formula  symmetry  theory  volume [Å³/atom]
Rb2HfS4  Pbca, no. 61  r2SCAN+rVV10  27.3
Y5GeSi2  I4/mcm, no. 140  r2SCAN meta-GGA  24.5
Ti7W8  P42/mnm, no. 136  r2SCAN meta-GGA  16.4
CsN  Immm  r2SCAN meta-GGA  30.1
MgSnAsP  I212121, no. 24  HSE06 hybrid DFT  26.2
ScTi5N6  C2/m, no. 12  r2SCAN meta-GGA  9.7
Sc2Zn3  I4/mmm, no. 139  r2SCAN meta-GGA  17.6
CuAuS  Pbcm  r2SCAN meta-GGA  20.2
RaZnOS  Cmcm  HSE06 hybrid DFT  20.7
NiRhTeO6  P42nm  r2SCAN meta-GGA  10.6
GdGaO3  Pnma  r2SCAN meta-GGA  11.2
Ho5ZnSe4  I4/m, no. 87  r2SCAN meta-GGA  23.6